Computed values

We ran GGA-PBEsol on zirconium germanate (ZrGeO4) (Pmmm, #47) (remark: doubtful: it includes the strain energy of another functional's geometry) and found that its formation energy is -2.50 eV per atom.

We ran GGA-PBEsol on chromium niobate (CrNbO4) (Imm2, #44) and found that its formation energy is -2.29 eV per atom.

When magnesium zinc oxide (MgZn5O6) (R3, #146) is calculated with r²SCAN (remark: doubtful: it includes the strain energy of another functional's geometry), the formation energy is -1.87 eV per atom.

When copper iron manganese oxide (CuFeMn2O6) (R3, #146) is calculated with GGA-PBEsol, the formation energy is -1.44 eV per atom.

When cadmium tin sulfide (CdSn5S6) (Cmm2, #35) is calculated with DFT-LDA, the formation energy is -0.35 eV per atom.

We ran MACE-MPA-0 (machine-learned potential) on InGa2AlS6 (R3) and found that its formation energy is -0.60 eV per atom.

We ran SevenNet-0 (machine-learned potential) on manganese lead germanide (Mn6PbGe) (P-6m2, #187) and found that its formation energy is 0.27 eV per atom.

When intermetallic AgCu2Sn (F-43m, #216) is calculated with rev-vdW-DF2, the formation energy is 0.19 eV per atom.

We ran r²SCAN on intermetallic W15Co (Pm-3m, #221) (remark: doubtful: it includes the strain energy of another functional's geometry) and found that its formation energy is 0.07 eV per atom.

When hafnium niobium nitride (HfNbN2) (Cm, #8) is calculated with PET-OMAD-S (machine-learned potential), the formation energy is -1.57 eV per atom.

We ran GGA-PBEsol on KCrP2O7 (C2, #5) and found that its formation energy is -2.26 eV per atom.

We ran r²SCAN on ordered Hf0.25Ti0.75O2 (C222, #21) and found that its formation energy is -3.49 eV per atom.

When W3Mo5N8 (Pmm2) (Pmm2 order with 44% unlike pairs) is calculated with AM05 (remark: doubtful: it includes the strain energy of another functional's geometry), the formation energy is -0.64 eV per atom.

When Ti5C2N3 (I4/mmm) is calculated with GGA-PBEsol, the formation energy is -1.56 eV per atom.

When KInP2O7 (C2) is calculated with MACE-MPA-0 (machine-learned potential), the formation energy is -2.29 eV per atom.

When lithium copper hydride (LiCuH2) (R-3m, #166) (starting from the R-3m structure) is calculated with GGA-PBE, the formation energy is -0.12 eV per atom.

We ran SevenNet-l3i5 (machine-learned potential) on ZrSi5N8 (Pm, #6) and found that its formation energy is -1.04 eV per atom.

When chromium iron cobalt nitride (CrFeCo2N4) (Cm, #8) is calculated with MACE-MPA-0 (machine-learned potential), the formation energy is -0.11 eV per atom.

When ruthenium iron silicide (Ru2FeSi) (Fm-3m, #225) is calculated with GGA-PBEsol, the formation energy is -0.35 eV per atom.

When intermetallic NiCd4 (I4/mmm, #139) is calculated with r²SCAN, the formation energy is 0.14 eV per atom.

When tantalum tin sulfide (TaSnS4) (Cmmm, #65) is calculated with GGA-PBEsol, the formation energy is -0.59 eV per atom.

When cadmium mercury zinc selenide (Cd3HgZn2Se6) (Cm, #8) is calculated with PET-OMAD-S (machine-learned potential), the formation energy is -0.52 eV per atom.

When ZnSnO3 (Ibam) is calculated with GGA-PBE, the formation energy is -1.34 eV per atom.

When WSTe (R3m, #160) is calculated with r²SCAN+rVV10 (remark: doubtful: it includes the strain energy of another functional's geometry), the formation energy is -0.44 eV per atom.